Simulation summary

[DFT-LDA] ruthenium (Ru), slab model of the (0001) surface, ca. 9 Å thick: electronic DOS in a window of about ±0.2 eV centered on the Fermi energy = 1.256 states/eV per atom
[AM05] hafnium niobium titanium carbide HfNb3Ti2C6 (C2/m), (100) surface, film thickness 6.6 Å: electronic DOS in a window of about ±0.2 eV centered on the Fermi energy = 0.240 states/eV per atom
[WC] Al (Fm-3m): electronic DOS in a window of about ±0.2 eV centered on the Fermi energy = 0.407 states/eV per atom, Fermi velocity averaged over the Fermi surface = 14.46 10⁵ m/s
[DFT (PBEsol)] ordered Hf0.25Zr0.75 (P6_3/mmc), (0001) surface, film thickness 10.2 Å: electronic DOS in a window of about ±0.2 eV centered on the Fermi energy = 1.454 states/eV per atom